Simulation summary

crystal, space group, system, method, result
Ba2ScFeO6, P4/mmm, "P4/mmm configuration, 67% heteroatomic pairs", TASK, total magnetic moment per atom 0.35 μB/atom
CoNi3Ge2, P4mm, +2.4% isotropic strain within the (001) plane, PBEsol, reflectance at 589 nm 58.51 %; refractive index n (λ = 589 nm) 3.032; extinction coefficient k at 589 nm 3.602; refractive index n (λ = 193 nm) 1.420; extinction coefficient k at 193 nm 1.999
Fe7AlN2, P4/mmm, -, PET-OMat-S (machine-learned potential), volume per atom 10.7 Å³/atom
U3O8, Cmmm, +0.75% isotropic strain within the (010) plane, PBEsol, maximum spin magnetic moment on a single atom 0.620 Bohr magnetons; E(ε) − E(0) 2.060 meV per atom; average in-plane stress (tensile positive) 2.754 GPa
ordered Zr0.8Ti0.2N, C2/m, using the Zr4TiO5 cell parameters, PBEsol, average DOS within approximately ±0.2 eV of the Fermi level 0.372 states/eV per atom
SnV2S2Se4, C2/m, -, HSE06+D3(BJ), calculated bandgap 0.00 eV
BaLaCuS2Se, Cmcm, -1.5% isotropic strain within the (100) plane, HSE06, calculated bandgap 2.26 eV
NiPS3, C2/m, +2% uniaxial strain along [100], rev-vdW-DF2, electron effective mass m* 1.24 m_e
Pd2Ni, Pnma, spins ferromagnetic, r2SCAN-L, average DOS within approximately ±0.4 eV of the Fermi level 1.287 states/eV per atom; spin polarization near E_F -54.93 %; maximum spin magnetic moment on a single atom 0.898 Bohr magnetons
Cu2MnHfS4, I-42m, +1% biaxial strain in the (010) plane, r2SCAN+rVV10, total magnetic moment per atom 0.00 μB/atom
WTi2S2Se4, P3m1, -, rev-vdW-DF2, ΔH_f -0.95 eV per atom
Ni2MnFe, P4/mmm, -, MEAM (force field), energy relative to the Pmmm ordering -8.024 meV per atom